pseudomorphic Si₀.₅Ge₀.₅/Si(001), Ge atom (bonded to 3 Si at 2.41 to 2.65 Å and 1 Ge at 2.45 Å; 2.1 Å from the defect's centre; 0.9 Å into the Si0.5Ge0.5 from the interface) at a Ge vacancy (charge -2; 2.1 Å into the Si0.5Ge0.5 from the interface) in a stack by r2SCAN ΔSCF on HSE06 geometries (remark: atoms' shifts narrowly missed their lab check; one small model of the interface) -> core-level Ge 2p binding-energy shift (relative to the same atom without the defect) -0.86 eV
GeO₂/Ge(001), Ge atom (bonded to 4 Ge at 2.45 to 2.50 Å; 3.2 Å from the defect's centre; 2.0 Å into the Ge from the interface) at interstitial H (charge +1; 4.1 Å into the Ge from the interface) in a stack by r2SCAN ΔSCF on HSE06 geometries (remark: atoms' shifts narrowly missed their lab check; one small model of the interface) -> core-level Ge 2p binding-energy shift (relative to the same atom without the defect) 0.30 eV